Q: What does PBEsol ΔSCF on r2SCAN geometries give for a complex of an O monovacancy and F replacing O (VO–FO) in monoclinic ZrO2 (P21/c) (charge -1, on the O site with 4 Zr at 2.15 to 2.27 Å and the O site with 3 Zr at 2.05 to 2.16 Å, atom: F with 3 Zr at 2.13 to 2.28 Å and 3 O at 2.54 to 2.71 Å, part of the defect) (remark: such values missed their lab check, which had only other elements)?
A: The F 1s core-level binding energy shift relative to substitutional F on the O site in charge state +1 is -0.56 eV.

Q: What does HSE06 ΔSCF on r2SCAN+rVV10 geometries give for an F atom (bonded to Si of the surface; one of 3 alike) of reacted ClF3 (split into Cl (on Si) and 3 × F (on Si)) on clean Si(100)-p(2×2) surface with asymmetric dimers (0.85 nm⁻² coverage) (remark: not checked against measurements; other products may be lower)?
A: The F 1s core-level shift vs. the mean of the non-equivalent Cl-bonded F sites in gaseous ClF3 is -2.71 eV.

Q: What does r2SCAN ΔSCF on r2SCAN+rVV10 geometries give for an F atom (bonded to Ru of the surface) of intact adsorbed ClF3 on Ru(0001)-(2×2) with 0.25 ML of O in hcp sites (0.99 nm⁻² coverage) (remark: not checked against measurements; partly dissociated, with a bond stretched by over 18%; at best metastable, as a reacted form is lower)?
A: The F 1s binding energy shift relative to F bonded to Cl in gas-phase ClF3 (1.71 Å from its heavy neighbor), with the adsorbate-free surface's work function added is -4.53 eV, the initial-state part of the F 1s shift (relative to F bonded to Cl in gaseous ClF3, 1.71 Å from its heavy neighbour, after adding the adsorbate-free surface's work function) is -1.04 eV and the final-state (screening) part of the F 1s shift (relative to F bonded to Cl in gaseous ClF3, 1.71 Å from its heavy neighbour, after adding the adsorbate-free surface's work function) is -3.49 eV.

Task: estimate the PBEsol ΔSCF on r2SCAN geometries result for F on O's site next to In on Sn's site in rutile SnO2 (P42/mnm) (charge 0, atom: F with 2 Sn at 2.15 to 2.16 Å, 1 In at 2.29 Å and 1 O at 2.67 Å, part of the defect) (remark: such values missed their lab check, which had only other elements).
Answer: F 1s core-level binding energy shift relative to substitutional F on the O site in charge state +1 -0.54 eV

Task: estimate the r2SCAN ΔSCF on r2SCAN+rVV10 geometries result for an F atom (in FS; bonded to S) of reacted SF4 (split into FS (on Ru), F (on Al) and 2 × F (on Al and Ru)) on pristine RuAl(110) (1.00 nm⁻² coverage) (remark: not checked against measurements; other products may be lower).
Answer: F 1s CLS w.r.t. site-averaged S-bound F in SF4(g) (adsorbate-free surface WF added) -5.65 eV, initial-state part of the F 1s shift (relative to F bonded to S in gaseous SF4, the mean over its unlike such atoms, after adding the adsorbate-free surface's work function) -1.76 eV and final-state (screening) part of the F 1s shift (relative to F bonded to S in gaseous SF4, the mean over its unlike such atoms, after adding the adsorbate-free surface's work function) -3.89 eV

Q: What does r2SCAN ΔSCF on r2SCAN+rVV10 geometries give for an F atom (in C5HF6O2; bonded to C; one of 6 alike) of reacted hexafluoroacetylacetone (enol) (split into C5HF6O2 (on Hf) and H (on O)) on surface-hydroxylated m-HfO2(-111) (2.3 OH_t and 2.3 OH_br per nm²) (0.76 nm⁻² coverage) (remark: not checked against measurements; other products may be lower)?
A: The F 1s CLS w.r.t. the C-bound F site of gas-phase H(hfac) (heavy-neighbour distance 1.35 Å) is -0.92 eV, the initial-state part of the F 1s shift (relative to F bonded to C in gaseous Hhfac, 1.35 Å from its heavy neighbour) is -0.08 eV and the final-state (screening) part of the F 1s shift (relative to F bonded to C in gaseous Hhfac, 1.35 Å from its heavy neighbour) is -0.84 eV.

Task: estimate the r2SCAN ΔSCF on r2SCAN+rVV10 geometries result for an F atom (in F2Si; bonded to Si; one of 2 alike) of reacted SiF2 (turned into F2H2NSi (with NH2 from the slab, on Si)) on Si3N4(0001) (β phase, NH2: 6.0 nm⁻², NH: 6.0 nm⁻²) (0.67 nm⁻² coverage) (remark: not checked against measurements; other products may be lower).
Answer: ΔBE(F 1s) vs. F bonded to Si in SiF2(g) -3.00 eV, initial-state contribution to the fluorine 1s chemical shift from fluorine bonded to silicon in SiF2 vapour -1.76 eV and F 1s BE shift due to final-state effects, referenced to F bound to Si in SiF2 vapor -1.24 eV

Q: What does PBEsol ΔSCF on r2SCAN+rVV10 geometries give for an F atom (in a molecule with no bond to the surface; bonded to H; accepting 2 H bonds from O, donating an H bond to O) of intact adsorbed HF on amorphous Al2O3 with 7.2 OH per nm² (coverage 0.90 per nm²) (remark: not checked against measurements; one small patch, and a learned potential made the glass; the surface is metastable, as it has a lower form; at best metastable, as a reacted form is lower)?
A: The ΔBE(F 1s) vs. F bonded to H in HF(g) is -3.93 eV.

Task: estimate the PBEsol ΔSCF on r2SCAN+rVV10 geometries result for an F atom (bonded to Ga of the surface) of reacted HF (split into F (on Ga) and H (on N)) on pristine GaN(10-10) (1.01 nm⁻² coverage) (remark: not checked against measurements; other products may be lower).
Answer: ΔBE(F 1s) vs. F bonded to H in HF(g) -5.56 eV

Task: estimate the HSE06 ΔSCF on r2SCAN geometries result for a complex of Zn replacing In and F replacing O (ZnIn–FO) in bixbyite In2O3 (Ia-3) (charge 0, on the In site with 6 O at 2.13 to 2.23 Å, atom: F with 3 In at 2.18 to 2.34 Å, 1 Zn at 2.61 Å and 3 O at 2.73 to 2.80 Å, part of the defect) (remark: such values missed their lab check, which had only other elements).
Answer: F 1s core-level binding energy shift relative to substitutional F on the O site in charge state +1 -0.70 eV

Task: estimate the PBEsol ΔSCF on r2SCAN+rVV10 geometries result for an F atom (bonded to W, and to In of the surface; one of 2 alike) of intact adsorbed WF6 on a-InGaZnO4 functionalized with OH at 6.9 groups/nm² (0.86 nm⁻² coverage) (remark: not checked against measurements; one small patch, and a learned potential made the glass; the surface is metastable, as it has a lower form; a bond of the surface opens).
Answer: ΔBE(F 1s) vs. F bonded to W in WF6(g) -3.67 eV

Q: What does PBEsol ΔSCF on r2SCAN geometries give for Ge on Si's site next to interstitial F in α-quartz SiO2 (P3221) (charge -1, atom: F with 1 Ge at 1.84 Å, part of the defect) (remark: such values missed their lab check, which had only other elements)?
A: The F 1s core-level binding energy shift relative to substitutional F on the O site in charge state +1 is -7.28 eV.

Q: What does r2SCAN ΔSCF on r2SCAN+rVV10 geometries give for an F atom (in HF, which has no bond to the surface; bonded to H; donating an H bond to F) of reacted F2 (split into HF (with H from the slab, with no bond to the surface) and F (on Al)) on AlN(0001) slab with a mixed top termination of 75% Al–NH2 and 25% Al–NH3 (1.00 nm⁻² coverage) (remark: not checked against measurements; the slab has an unscreened polarization field; other products may be lower)?
A: The F 1s CLS vs. F-bonded F in gas-phase F2 is -6.07 eV, the initial-state (IS) contribution to the F 1s core-electron binding energy (CEBE) shift from F bound to another F atom in gaseous F2 is -4.69 eV and the final-state part of ΔBE(F 1s) vs. F bonded to F in F2(g) is -1.38 eV.

Q: What does r2SCAN ΔSCF on r2SCAN+rVV10 geometries give for an F atom (bonded to B) of intact adsorbed BF3 on pristine TiN(100) (0.86 nm⁻² coverage) (remark: not checked against measurements)?
A: The BE(F 1s) + Φ(adsorbate-free surface) − BE(F 1s, F bonded to B in BF3 gas) is -5.12 eV, the ΔBE_initial(F 1s) vs. F bonded to B in BF3(g), with Φ of the adsorbate-free surface added is -2.25 eV and the final-state term of ΔBE(F 1s) vs. F bonded to B in gas-phase BF3, after adding the work function Φ of the adsorbate-free surface is -2.87 eV.

Task: estimate the r2SCAN ΔSCF on r2SCAN+rVV10 geometries result for an F atom (bonded to C; F-C 1.34 Å; one of 3 alike) of intact adsorbed hexafluoroacetylacetone (enol) on pristine Mo(110) (0.89 nm⁻² coverage) (remark: not checked against measurements).
Answer: core-level F 1s binding-energy shift (relative to F bonded to C in gaseous Hhfac, 1.35 Å from its heavy neighbour, after adding the adsorbate-free surface's work function) -2.09 eV, initial-state part of the F 1s shift (relative to F bonded to C in gaseous Hhfac, 1.35 Å from its heavy neighbour, after adding the adsorbate-free surface's work function) -0.22 eV and final-state (screening) part of the F 1s shift (relative to F bonded to C in gaseous Hhfac, 1.35 Å from its heavy neighbour, after adding the adsorbate-free surface's work function) -1.87 eV

Q: What does PBEsol ΔSCF on r2SCAN+rVV10 geometries give for an F atom (bonded to Ir of the surface; one of 2 alike) of the adsorbed product of the step WF5* → WF4* + F* (earlier: WF6 dissociates at its bond to F) on bare Ir(111) (coverage 0.98 per nm²) (remark: not checked against measurements; the product may have lower forms)?
A: The BE(F 1s) + Φ(adsorbate-free surface) − BE(F 1s, F bonded to W in WF6 gas) is -5.79 eV.